Simulation summary

Formula, Case, Functional, Remark, "ΔE(stoichiometric → N-rich interface), with N taken from N₂ at 0 K, uncorrected [eV per N added]"
short-circuited Pt(111)/wurtzite Al₀.₆₇Sc₀.₃₃N(0001)/Pt(111) capacitor, "8 cation planes thick, ordered alloy with zigzag chains of the rarer cation, fcc Pt strained to fit the film, single domain, with 1 N added for each outermost cation at its top interface, polarized away from the top interface", RPBE on r2SCAN+rVV10 geometries, not checked against measurements; an interface reacted; includes any change in the interface's reconstruction, 1.54
a shorted capacitor of wurtzite Al0.67Sc0.33N (0001) between Al(111) electrodes, "8 cation planes thick, ordered alloy with zigzag chains of the rarer cation, fcc Al strained to fit the film, abrupt single-domain model, with 2/3 N added for each outermost cation at its top interface, polarized away from the top interface", LDA on r2SCAN+rVV10 geometries, not checked against measurements; an electrode reconstructed; an electrode reconstructed in the reference capacitor; includes any change in the interface's reconstruction, -2.75